Simulation summary

CaSnGeO₅ (C2/c); G0W0 from r²SCAN, before the exciton; theoretical QP gap E_g (G₀W₀, no e–h interaction) 5.34 eV
K₂ZrGe₂O₇ (C2/c); G0W0 from r²SCAN, before the exciton; theoretical QP gap E_g (G₀W₀, no e–h interaction) 6.87 eV
YInCl4 (C2/c); G0W0 from r²SCAN, before the exciton; theoretical QP gap E_g (G₀W₀, no e–h interaction) 5.61 eV
BaB₄O₇ (barium tetraborate) (C2); G0W0 from r²SCAN, before the exciton; theoretical QP gap E_g (G₀W₀, no e–h interaction) 9.88 eV
double perovskite Ba2YSbO6 (Fm-3m); G0W0 from r²SCAN, before the exciton; theoretical QP gap E_g (G₀W₀, no e–h interaction) 6.33 eV
MgSiF₆ (magnesium hexafluorosilicate) (Fm3̄m); G0W0 from r²SCAN, before the exciton; theoretical QP gap E_g (G₀W₀, no e–h interaction) 13.33 eV
Na₃Mg₂PCl₄ (R3̄m); G0W0 from r²SCAN, before the exciton; theoretical QP gap E_g (G₀W₀, no e–h interaction) 4.24 eV